Relaxed structures from a DFT study of the gas-phase addition W((CH3)3CN)2(N(CH3)2)2 + H2O → W((CH3)3CNH)((CH3)3CN)(N(CH3)2)2(OH)

They can include metastable forms and fragments. Learned potentials proposed many of the starting structures.

A free molecule (12 C, 32 H, 4 N, 1 O and 1 W atoms, singlet), relaxed in ωB97X-D3(BJ):
50
pbc="F F F"
W 0.441 -0.443 -0.493
C -0.262 -2.304 2.62
H 0.327 -2.858 1.879
H -0.176 -2.809 3.597
H -1.317 -2.33 2.306
C 0.214 -0.848 2.722
C -0.672 -0.115 3.742
H -1.726 -0.131 3.419
H -0.613 -0.593 4.733
H -0.356 0.936 3.853
C 1.667 -0.777 3.218
H 1.753 -1.192 4.236
H 2.012 0.268 3.238
H 2.355 -1.348 2.579
N 0.049 -0.146 1.434
H -0.502 0.683 1.582
C -2.76 1.717 -0.305
H -2.648 1.331 0.719
H -3.226 0.927 -0.914
H -3.438 2.585 -0.28
C -1.393 2.113 -0.888
C -1.558 2.616 -2.33
H -2.213 3.501 -2.356
H -0.585 2.892 -2.763
H -2.003 1.835 -2.965
C -0.747 3.202 -0.015
H -1.382 4.102 0.009
H -0.611 2.848 1.018
H 0.242 3.484 -0.407
N -0.548 0.944 -0.879
C -0.343 -3.214 -1.509
H -0.152 -3.56 -2.542
H -1.23 -3.758 -1.134
H 0.518 -3.464 -0.884
N -0.594 -1.776 -1.498
C -1.745 -1.477 -2.336
H -1.917 -0.398 -2.39
H -1.587 -1.856 -3.363
H -2.658 -1.963 -1.942
C 3.339 -0.481 -1.517
H 3.66 -0.429 -2.574
H 4.15 -0.04 -0.905
H 3.219 -1.534 -1.243
N 2.091 0.252 -1.34
C 2.241 1.584 -1.905
H 2.522 1.53 -2.974
H 3.04 2.147 -1.384
H 1.31 2.15 -1.822
O 1.56 -1.964 0.154
H 2.255 -1.84 0.802
